Sn3C2Ge (I-4m2, no. 119), +1.5% uniaxial strain parallel to [110] by PBEsol (remark: doubtful) -> density of electronic states g(E) within roughly 0.2 eV on either side of the Fermi level 0.095 states/eV per atom
Ge2COS (Cc, no. 9), biaxially strained by -1.5% in the (001) plane by MACE-MPA-0 (machine-learned potential) -> total energy per atom referenced to zero strain 2.402 meV/atom, half-trace of the in-plane stress tensor (compression negative) -1.480 GPa
Ga2TeSe, 2D sheet by PBEsol (remark: doubtful) -> electron affinity (EA) 4.4 eV
HfTiOs2As2 (Amm2) by PBEsol (remark: doubtful: the average over energy may be far from the value at the Fermi level itself, and can even change the other way) -> density of electronic states g(E) within roughly 0.4 eV on either side of the Fermi level 0.560 states/eV per atom